formula & symmetry & case & method & CBM effective mass [mₑ] \\
\hline
CaMgTe$_{5}$Zn$_{3}$ & Imm2, No. 44 & - & r2SCAN+D3(BJ) & 0.17 \\
HLuO & R-3m, No. 166 & - & r2SCAN+D3(BJ) & 0.72 \\
AuBrO$_{2}$Sr$_{2}$ & R-3m, No. 166 & - & r2SCAN & 0.62 \\
AlGaN$_{4}$Y$_{2}$ & I-4, No. 82 & keeping the In$_{2}$GaAlN$_{4}$ lattice & PBEsol & 0.72 \\